DFT results

At the DFT-r2SCAN level, AgAuIn2 in P-3m1 (remark: doubtful) shows a resistivity times mean free path, ρλ (along c) of 10.55 10⁻¹⁶ Ω m².
According to DFT-PBEsol, the Ni-Rh-Al compound NiRh2Al3 in P-3m1 has a resistivity times mean free path, ρλ (along c) of 9.443 10⁻¹⁶ Ω m².
According to DFT-r2SCAN, the Zr-Mo-Pt compound Zr3MoPt2 in P4/mmm has a resistivity times mean free path, ρλ (along c) of 14.84 10⁻¹⁶ Ω m².
At the DFT-r2SCAN level, hafnium tantalum carbide (Hf2TaC2) in R-3m shows a resistivity times mean free path, ρλ (along c) of 13.15 10⁻¹⁶ Ω m².